DFT results

According to DFT (r2SCAN), an O atom (neighbours Ga at 1.91 Å (which has 4 O), In at 2.20 Å (4 O), In at 2.22 Å (6 O), In at 2.25 Å (5 O); 2.92 Å from the defect) at an O vacancy holding two H (charge 0; as two H on metals; the missing O was bonded to 3 Ga; nearest metals Ga at 1.6 Å, Ga at 2.1 Å, Ga at 2.8 Å, Ga at 2.9 Å and Zn at 3.3 Å) in a-InGaZnO₄ obtained at a quenching rate of 3 K ps⁻¹ (remark: such values missed their lab check; a learned potential made the glass; includes a lasting rearrangement of the glass; the sign means little, as η is near 1) has a C_Q (e²qQ/h) of ¹⁷O of 2.51 MHz and an electric field gradient asymmetry parameter of 0.99.